Simulation summary

diamond cubic Si, chlorine substitutional, charge 0, spin 1/2, about C1 symmetry, nucleus: Si with 3 Si at 2.31 to 2.32 Å, with the most spin; PBEsol on HSE06 geometries (remark: may be spin-contaminated; the isotropic part lacks core polarization); isotropic ²⁹Si hyperfine coupling a -147 MHz; axial ²⁹Si hyperfine coupling b (A∥ = a + 2b) -31.2 MHz
4H-SiC, sulfur–vacancy defect pair (S_C–V_Si), 4H polytype, charge -1, spin 1/2, on the hexagonal site of C and the quasi-cubic site of Si, about C1 symmetry, nucleus: Si with 4 C at 1.84 to 1.91 Å, 1.84 Å from the atom with the most spin; PBEsol on HSE06 geometries (remark: the isotropic part lacks core polarization); isotropic ²⁹Si hyperfine coupling a 23.0 MHz; axial ²⁹Si hyperfine coupling b (A∥ = a + 2b) 0.25 MHz